DFT results

PBEsol predicts that Fe8CoNi (P3m1) has a formation enthalpy of 0.01 eV atom⁻¹.
r²SCAN gives RuH3 (Pm-3m) a bulk elastic modulus of 243 GPa.
HSE06 predicts that LaIrRhPt3 (Imma) has a theoretical E_gap of 0.00 eV.
HSE06+BSE gives SiCl3 (R-3) ((0001) biaxial strain, ε = -2.4%) a binding energy of the lowest zero-momentum exciton of 1.956 eV, an excitation energy of the lowest-lying bright excitonic state of 4.590 eV and a refractive index at 589 nm including excitonic effects of 1.759.